Relaxed structures from a DFT study of Cr on Ge's site at the perfect screw dislocation in Ge (Fd-3m)

They can include metastable forms and reference structures, such as a clean host or a free molecule. Learned potentials proposed many of the starting structures, and made any amorphous part.

The defect in the dipole's cell (CrGe575, net moment 3.9 μB), relaxed in r2SCAN:
576
Lattice="21.2816 -19.7002 2.0054 20.7081 19.7002 -2.014 0 0 16.0607" pbc="T T T"
Ge 30.179 10.265 -1.015
Ge 27.842 9.501 -0.795
Ge 13.868 6.903 -0.656
Ge 13.87 9.363 -0.72
Ge 25.524 6.241 -0.608
Ge 16.188 10.206 -0.585
Ge 23.179 10.283 -0.58
Ge 16.182 12.668 -0.55
Ge 25.488 13.593 -0.618
Ge 18.561 6.138 -0.491
Ge 20.876 6.981 -0.486
Ge 20.86 9.443 -0.532
Ge 23.168 12.747 -0.524
Ge 18.498 13.508 -0.478
Ge 18.598 3.679 -0.34
Ge 18.47 15.968 -0.34
Ge 20.777 16.822 -0.32
Ge 20.709 19.278 -0.058
Ge 16.459 0.382 -0.021
Ge 23.401 0.436 0.031
Ge 40.798 0.402 0
Ge 14.2 -0.47 0.057
Ge 5.833 0.471 0.083
Ge 30.023 0.573 0.187
Ge 21.091 -2.86 0.289
Ge 14.123 -2.933 0.381
Ge 5.712 2.92 0.375
Ge 36.064 3.626 0.39
Ge 25.755 -3.646 0.454
Ge 33.748 2.763 0.507
Ge 28.037 -2.715 0.616
Ge 8.046 3.669 0.633
Ge 11.832 -6.287 0.746
Ge 11.842 -3.869 0.669
Ge 8.045 6.148 0.74
Ge 30.458 -6.976 0.887
Ge 31.375 7.006 0.858
Ge 31.375 9.458 0.941
Ge 30.462 -9.443 0.963
Ge 10.359 9.416 1.021
Ge 9.477 -6.976 1.076
Ge 10.361 6.949 1.098
Ge 32.767 -6.159 1.237
Ge 28.992 3.935 1.235
Ge 29.03 6.333 1.179
Ge 12.694 10.196 1.241
Ge 32.753 -3.675 1.341
Ge 26.68 10.293 1.271
Ge 26.675 12.762 1.337
Ge 7.065 -2.773 1.434
Ge 12.757 2.799 1.409
Ge 26.774 2.879 1.387
Ge 15.054 6.107 1.399
Ge 24.37 7.002 1.438
Ge 17.362 9.402 1.438
Ge 24.356 9.466 1.41
Ge 15.005 13.486 1.445
Ge 22.052 6.163 1.526
Ge 17.374 6.941 1.489
Ge 19.68 10.242 1.476
Ge 19.667 12.702 1.522
Ge 21.981 13.545 1.508
Ge 4.749 -3.638 1.556
Ge 35.088 -2.932 1.589
Ge 15.076 3.645 1.554
Ge 10.759 -0.564 1.679
Ge 19.781 2.859 1.701
Ge 22.091 3.7 1.67
Ge 21.947 16.004 1.656
Ge 34.945 -0.482 1.881
Ge 17.564 -0.446 2.045
Ge 2.284 0.438 1.984
Ge 12.977 0.372 1.97
Ge 19.87 0.403 1.995
Ge 37.273 0.374 1.985
Ge 6.973 -0.339 2.114
Ge 24.696 -0.33 2.069
Cr 27.02 0.549 2.167
Ge 20.032 -16.841 2.272
Ge 22.338 -15.986 2.296
Ge 22.276 -3.683 2.328
Ge 17.609 -2.904 2.29
Ge 37.242 2.823 2.35
Ge 22.318 -13.527 2.437
Ge 15.3 -3.745 2.39
Ge 24.574 -2.794 2.395
Ge 4.54 3.739 2.389
Ge 17.654 -12.763 2.475
Ge 24.633 -12.688 2.516
Ge 17.65 -10.299 2.531
Ge 19.968 -9.457 2.492
Ge 19.967 -6.993 2.451
Ge 15.311 -6.202 2.528
Ge 22.281 -6.146 2.468
Ge 15.333 -13.604 2.562
Ge 24.633 -10.227 2.555
Ge 26.953 -6.929 2.64
Ge 10.628 -2.89 2.616
Ge 32.516 3.63 2.634
Ge 12.998 -9.478 2.731
Ge 26.95 -9.386 2.699
Ge 12.999 -7.031 2.741
Ge 29.293 -3.664 2.723
Ge 29.29 -6.136 2.83
Ge 29.845 0.591 2.817
Ge 9.201 3.007 2.767
Ge 32.537 6.105 2.786
Ge 9.104 0.598 3.05
Ge 30.178 10.269 3.007
Ge 33.973 -7.049 3.239
Ge 8.301 -6.126 3.157
Ge 30.156 2.99 3.151
Ge 11.55 6.113 3.176
Ge 8.316 -3.652 3.28
Ge 11.554 3.642 3.319
Ge 27.855 7.016 3.258
Ge 13.862 9.399 3.3
Ge 27.846 9.478 3.257
Ge 31.588 -2.876 3.369
Ge 25.55 6.143 3.422
Ge 13.873 6.932 3.365
Ge 16.188 10.215 3.429
Ge 23.174 10.274 3.43
Ge 25.483 13.579 3.385
Ge 25.599 3.654 3.473
Ge 18.552 6.13 3.52
Ge 20.87 6.971 3.521
Ge 20.856 9.433 3.479
Ge 16.176 12.675 3.463
Ge 23.165 12.737 3.486
Ge 18.491 13.516 3.537
Ge 36.27 -3.755 3.588
Ge 3.542 -2.836 3.624
Ge 16.272 2.819 3.62
Ge 38.579 -2.912 3.688
Ge 23.272 2.867 3.69
Ge 18.586 3.668 3.666
Ge 18.464 15.977 3.678
Ge 20.77 16.826 3.699
Ge 38.517 -0.453 3.931
Ge 3.376 -0.392 3.981
Ge 21.048 -0.424 4.025
Ge 16.322 0.372 3.996
Ge 23.349 0.404 3.966
Ge 33.852 0.368 3.994
Ge 40.821 0.4 3.985
Ge 20.686 19.281 3.982
Ge 27.744 -0.731 4.053
Ge 14 -0.486 4.104
Ge 5.635 0.459 4.064
Ge 23.517 -16.808 4.276
Ge 18.85 -16.032 4.314
Ge 18.776 -3.728 4.315
Ge 21.083 -2.88 4.294
Ge 31.578 -0.524 4.26
Ge 14.118 -2.935 4.394
Ge 5.711 2.922 4.392
Ge 36.046 3.64 4.419
Ge 18.827 -13.57 4.462
Ge 25.806 -13.504 4.527
Ge 21.143 -12.727 4.455
Ge 21.137 -10.266 4.502
Ge 23.455 -9.43 4.549
Ge 16.481 -7.027 4.524
Ge 23.447 -6.97 4.501
Ge 18.795 -6.189 4.451
Ge 25.749 -3.684 4.459
Ge 14.158 -12.79 4.618
Ge 16.479 -9.489 4.555
Ge 25.766 -6.144 4.611
Ge 11.783 -3.684 4.646
Ge 33.72 2.803 4.552
Ge 28.128 -12.69 4.704
Ge 14.164 -10.331 4.689
Ge 28.128 -10.234 4.723
Ge 11.785 -6.163 4.748
Ge 28.13 -3.007 4.724
Ge 7.991 3.858 4.689
Ge 8.001 6.277 4.772
Ge 30.463 -6.992 4.913
Ge 31.352 6.944 4.866
Ge 30.458 -9.452 4.978
Ge 10.364 9.424 5.04
Ge 31.354 9.413 4.95
Ge 9.468 -6.965 5.104
Ge 10.357 6.964 5.108
Ge 32.814 -6.288 5.233
Ge 29.038 6.132 5.218
Ge 32.821 -3.864 5.299
Ge 29.041 3.646 5.307
Ge 12.692 10.211 5.285
Ge 26.661 10.313 5.282
Ge 7.073 -2.815 5.416
Ge 15.051 6.091 5.411
Ge 24.365 6.983 5.431
Ge 24.352 9.453 5.414
Ge 26.657 12.771 5.355
Ge 12.767 2.761 5.455
Ge 26.717 2.86 5.547
Ge 22.045 6.161 5.535
Ge 17.372 6.935 5.503
Ge 17.362 9.399 5.451
Ge 19.681 10.24 5.487
Ge 19.67 12.703 5.532
Ge 15.01 13.487 5.468
Ge 21.987 13.549 5.518
Ge 4.754 -3.66 5.557
Ge 35.098 -2.936 5.596
Ge 15.084 3.622 5.571
Ge 9.072 0.55 5.693
Ge 19.77 2.856 5.706
Ge 22.082 3.699 5.666
Ge 21.957 16.011 5.666
Ge 35.124 -0.47 5.895
Ge 17.554 -0.455 6.005
Ge 6.854 -0.388 5.979
Ge 24.489 -0.398 6.043
Ge 19.844 0.398 5.971
Ge 26.82 0.412 5.988
Ge 37.397 0.374 5.987
Ge 12.858 0.326 6.132
Ge 2.28 0.435 6.051
Ge 20.038 -16.845 6.281
Ge 22.344 -15.998 6.306
Ge 22.255 -3.693 6.34
Ge 17.594 -2.911 6.294
Ge 15.288 -3.758 6.407
Ge 24.568 -2.847 6.404
Ge 37.261 2.819 6.351
Ge 4.537 3.737 6.402
Ge 22.322 -13.538 6.45
Ge 17.65 -12.759 6.494
Ge 24.637 -12.699 6.532
Ge 17.649 -10.297 6.549
Ge 19.966 -9.457 6.51
Ge 19.961 -6.996 6.471
Ge 15.303 -6.218 6.535
Ge 22.276 -6.155 6.485
Ge 15.331 -13.598 6.59
Ge 24.629 -10.241 6.572
Ge 9.202 2.873 6.635
Ge 12.977 -9.498 6.715
Ge 26.956 -9.435 6.713
Ge 12.98 -7.036 6.705
Ge 26.948 -6.975 6.66
Ge 32.495 3.636 6.694
Ge 29.315 -3.769 6.812
Ge 10.629 -3.019 6.779
Ge 32.517 6.112 6.817
Ge 29.287 -6.212 6.888
Ge 31.668 -0.616 6.932
Ge 30.172 10.25 7.015
Ge 10.729 -0.61 7.066
Ge 8.278 -6.125 7.182
Ge 31.642 -3.03 7.246
Ge 11.53 6.107 7.186
Ge 27.836 7.02 7.224
Ge 27.837 9.474 7.238
Ge 33.971 -7.03 7.303
Ge 8.276 -3.655 7.328
Ge 11.515 3.633 7.304
Ge 13.87 9.362 7.309
Ge 30.184 2.869 7.354
Ge 25.527 6.172 7.435
Ge 13.868 6.903 7.374
Ge 16.187 10.206 7.444
Ge 23.179 10.278 7.438
Ge 25.486 13.592 7.41
Ge 18.559 6.137 7.534
Ge 20.875 6.977 7.535
Ge 20.859 9.44 7.494
Ge 16.182 12.669 7.478
Ge 23.167 12.744 7.5
Ge 36.27 -3.754 7.6
Ge 3.562 -2.839 7.629
Ge 16.288 2.826 7.644
Ge 25.547 3.705 7.555
Ge 18.497 13.509 7.55
Ge 38.574 -2.909 7.713
Ge 23.233 2.883 7.704
Ge 18.596 3.677 7.682
Ge 18.47 15.969 7.689
Ge 20.775 16.824 7.708
Ge 33.813 0.317 7.865
Ge 38.506 -0.454 7.985
Ge 3.514 -0.391 8.003
Ge 20.975 -0.424 8.029
Ge 16.456 0.379 8.001
Ge 23.27 0.427 7.989
Ge 40.793 0.404 8.02
Ge 20.705 19.281 7.965
Ge 14.197 -0.473 8.082
Ge 27.844 -0.404 8.098
Ge 5.834 0.471 8.114
Ge 23.51 -16.807 8.301
Ge 18.859 -16.025 8.323
Ge 18.761 -3.726 8.327
Ge 21.067 -2.88 8.307
Ge 30.054 0.551 8.335
Ge 14.119 -2.937 8.409
Ge 5.713 2.919 8.406
Ge 36.061 3.621 8.42
Ge 18.834 -13.566 8.473
Ge 21.148 -12.723 8.465
Ge 21.142 -10.264 8.516
Ge 16.467 -7.029 8.541
Ge 23.452 -6.964 8.517
Ge 18.782 -6.188 8.466
Ge 25.752 -3.672 8.473
Ge 33.745 2.756 8.539
Ge 25.808 -13.506 8.552
Ge 14.142 -12.777 8.638
Ge 16.471 -9.491 8.572
Ge 23.459 -9.424 8.563
Ge 25.772 -6.134 8.62
Ge 28.072 -2.835 8.649
Ge 14.144 -10.308 8.704
Ge 11.838 -3.875 8.699
Ge 8.047 3.667 8.665
Ge 28.122 -12.674 8.774
Ge 28.127 -10.223 8.775
Ge 11.827 -6.295 8.776
Ge 8.047 6.145 8.774
Ge 31.348 6.971 8.895
Ge 30.469 -9.468 9.013
Ge 30.474 -7.012 8.952
Ge 31.357 9.433 8.972
Ge 9.472 -6.988 9.107
Ge 10.363 6.942 9.137
Ge 10.363 9.407 9.067
Ge 28.994 6.277 9.223
Ge 32.781 -6.177 9.27
Ge 28.985 3.855 9.302
Ge 12.698 10.19 9.276
Ge 26.677 10.292 9.296
Ge 32.784 -3.697 9.373
Ge 12.759 2.797 9.44
Ge 15.055 6.107 9.43
Ge 24.351 9.469 9.429
Ge 26.674 12.761 9.364
Ge 7.064 -2.774 9.464
Ge 17.376 6.94 9.518
Ge 24.361 7.006 9.453
Ge 17.363 9.402 9.467
Ge 19.68 10.241 9.503
Ge 15.01 13.483 9.478
Ge 21.979 13.548 9.531
Ge 4.747 -3.639 9.585
Ge 35.11 -2.937 9.62
Ge 26.706 2.914 9.585
Ge 15.079 3.643 9.584
Ge 22.044 6.168 9.554
Ge 19.666 12.703 9.551
Ge 10.762 -0.566 9.71
Ge 19.765 2.858 9.729
Ge 22.072 3.706 9.698
Ge 21.945 16.006 9.684
Ge 34.973 -0.486 9.892
Ge 2.281 0.44 10.011
Ge 12.982 0.37 10.002
Ge 19.836 0.403 10.028
Ge 37.292 0.375 10.003
Ge 26.629 0.455 9.986
Ge 17.539 -0.451 10.076
Ge 24.373 -0.398 10.054
Ge 6.973 -0.34 10.144
Ge 20.032 -16.84 10.299
Ge 22.339 -15.986 10.324
Ge 17.599 -2.91 10.321
Ge 15.291 -3.753 10.42
Ge 22.241 -3.696 10.354
Ge 24.547 -2.845 10.41
Ge 37.251 2.824 10.376
Ge 4.54 3.74 10.419
Ge 22.318 -13.526 10.467
Ge 17.651 -12.767 10.506
Ge 24.633 -12.687 10.547
Ge 19.965 -9.461 10.523
Ge 19.957 -6.999 10.482
Ge 22.272 -6.156 10.497
Ge 15.33 -13.609 10.594
Ge 17.647 -10.303 10.562
Ge 24.634 -10.225 10.587
Ge 15.302 -6.211 10.559
Ge 10.629 -2.891 10.646
Ge 26.951 -9.383 10.733
Ge 26.957 -6.925 10.676
Ge 32.544 3.644 10.674
Ge 12.984 -9.496 10.763
Ge 12.989 -7.044 10.771
Ge 29.308 -3.656 10.774
Ge 9.203 3.005 10.799
Ge 32.544 6.114 10.822
Ge 29.295 -6.131 10.876
Ge 30.102 0.602 10.966
Ge 30.177 10.272 11.037
Ge 9.104 0.595 11.081
Ge 8.3 -6.128 11.185
Ge 30.194 3.015 11.23
Ge 11.554 6.106 11.211
Ge 33.98 -7.056 11.277
Ge 8.316 -3.653 11.309
Ge 27.845 7.029 11.292
Ge 13.866 9.397 11.335
Ge 27.844 9.488 11.283
Ge 31.625 -2.896 11.395
Ge 11.557 3.637 11.353
Ge 13.876 6.93 11.398
Ge 25.482 13.583 11.411
Ge 25.522 6.212 11.461
Ge 20.855 9.436 11.508
Ge 16.191 10.213 11.462
Ge 23.17 10.285 11.451
Ge 16.178 12.674 11.497
Ge 23.162 12.744 11.51
Ge 36.277 -3.758 11.625
Ge 25.54 3.755 11.577
Ge 18.551 6.131 11.551
Ge 20.868 6.974 11.554
Ge 18.493 13.516 11.569
Ge 38.584 -2.912 11.722
Ge 3.54 -2.834 11.653
Ge 16.272 2.819 11.653
Ge 23.239 2.897 11.729
Ge 18.585 3.668 11.702
Ge 18.464 15.977 11.712
Ge 20.771 16.825 11.731
Ge 27.981 -0.334 11.914
Ge 38.526 -0.453 11.958
Ge 3.372 -0.39 12.01
Ge 16.325 0.373 12.039
Ge 23.282 0.442 12.043
Ge 33.969 0.376 12.03
Ge 40.827 0.402 12.013
Ge 20.684 19.28 12.015
Ge 14.003 -0.486 12.14
Ge 21.005 -0.415 12.066
Ge 5.633 0.46 12.094
Ge 23.516 -16.807 12.305
Ge 18.856 -16.028 12.342
Ge 18.772 -3.726 12.346
Ge 21.077 -2.873 12.33
Ge 31.759 -0.57 12.32
Ge 14.12 -2.935 12.426
Ge 5.71 2.922 12.422
Ge 36.066 3.648 12.448
Ge 18.832 -13.566 12.492
Ge 21.148 -12.72 12.485
Ge 21.143 -10.257 12.533
Ge 23.458 -6.949 12.531
Ge 18.794 -6.186 12.482
Ge 25.748 -3.632 12.486
Ge 25.807 -13.502 12.558
Ge 14.164 -12.784 12.649
Ge 16.48 -9.486 12.586
Ge 23.462 -9.414 12.579
Ge 16.48 -7.025 12.554
Ge 25.778 -6.103 12.637
Ge 28.063 -2.766 12.618
Ge 33.75 2.806 12.586
Ge 28.128 -12.688 12.735
Ge 14.165 -10.328 12.72
Ge 11.784 -3.683 12.677
Ge 7.991 3.857 12.719
Ge 28.129 -10.23 12.756
Ge 11.785 -6.162 12.778
Ge 8.002 6.277 12.801
Ge 31.359 6.961 12.898
Ge 30.456 -9.443 13.016
Ge 30.459 -6.977 12.955
Ge 31.36 9.427 12.981
Ge 9.468 -6.962 13.133
Ge 10.357 6.964 13.138
Ge 10.364 9.425 13.069
Ge 29.041 6.168 13.248
Ge 32.817 -6.294 13.269
Ge 32.819 -3.874 13.349
Ge 12.692 10.213 13.318
Ge 26.66 10.328 13.309
Ge 7.074 -2.813 13.445
Ge 29.042 3.693 13.351
Ge 15.054 6.091 13.444
Ge 24.342 9.491 13.443
Ge 26.658 12.781 13.383
Ge 12.77 2.759 13.488
Ge 17.374 6.935 13.537
Ge 24.346 7.038 13.468
Ge 17.364 9.399 13.483
Ge 19.683 10.241 13.519
Ge 15.009 13.487 13.502
Ge 21.989 13.548 13.549
Ge 4.754 -3.657 13.585
Ge 35.1 -2.938 13.632
Ge 26.704 2.949 13.586
Ge 15.086 3.622 13.605
Ge 22.042 6.173 13.571
Ge 19.671 12.703 13.564
Ge 9.071 0.55 13.723
Ge 19.769 2.86 13.745
Ge 22.075 3.711 13.723
Ge 21.958 16.01 13.698
Ge 35.178 -0.474 13.949
Ge 26.819 0.503 13.9
Ge 6.853 -0.387 14.008
Ge 19.86 0.406 14.039
Ge 37.436 0.377 14.03
Ge 17.567 -0.449 14.053
Ge 24.512 -0.365 14.055
Ge 2.278 0.436 14.082
Ge 12.86 0.327 14.167
Ge 20.041 -16.843 14.311
Ge 22.347 -15.994 14.336
Ge 17.602 -2.905 14.331
Ge 15.294 -3.753 14.44
Ge 22.262 -3.676 14.374
Ge 24.571 -2.817 14.439
Ge 37.272 2.822 14.385
Ge 4.537 3.739 14.432
Ge 22.326 -13.532 14.481
Ge 17.659 -12.752 14.524
Ge 19.972 -9.448 14.54
Ge 19.969 -6.986 14.5
Ge 22.284 -6.139 14.515
Ge 15.341 -13.59 14.62
Ge 24.641 -12.69 14.562
Ge 17.655 -10.29 14.579
Ge 24.635 -10.229 14.601
Ge 15.308 -6.211 14.566
Ge 12.983 -9.489 14.746
Ge 26.96 -9.413 14.739
Ge 12.985 -7.028 14.735
Ge 26.953 -6.945 14.683
Ge 9.202 2.873 14.665
Ge 32.514 3.652 14.713
Ge 29.243 -3.621 14.777
Ge 10.631 -3.016 14.809
Ge 32.534 6.127 14.843
Ge 29.267 -6.107 14.886
Ge 31.717 -0.602 14.943
Ge 10.729 -0.608 15.097
Ge 8.28 -6.119 15.211
Ge 11.53 6.106 15.214
Ge 33.969 -7.028 15.341
Ge 31.61 -3.007 15.267
Ge 11.514 3.633 15.333
Ge 27.843 7.058 15.254
Ge 8.278 -3.651 15.357
Ge 30.207 2.917 15.376
Ge 36.265 -3.754 15.638
Ge 25.543 3.805 15.579
Ge 38.571 -2.91 15.748
Ge 3.564 -2.84 15.659
Ge 16.291 2.828 15.678
Ge 23.265 2.889 15.738
Ge 33.839 0.328 15.896
Ge 38.512 -0.455 16.035
Ge 3.514 -0.391 16.034
Ge 21.068 -0.398 16.079
Ge 27.758 -0.252 16.059
Ge 23.51 -16.805 16.332
Ge 18.867 -16.021 16.355
Ge 18.781 -3.711 16.36
Ge 18.839 -13.562 16.504
Ge 21.152 -12.718 16.496
Ge 21.146 -10.258 16.546
Ge 23.46 -6.953 16.547
Ge 18.794 -6.175 16.497
Ge 25.808 -13.503 16.581
Ge 16.48 -9.48 16.601
Ge 23.462 -9.415 16.592
Ge 16.478 -7.018 16.571
Ge 25.777 -6.112 16.647
Ge 14.154 -12.764 16.666
Ge 14.154 -10.295 16.733
Ge 28.122 -12.668 16.8
Ge 28.126 -10.215 16.798
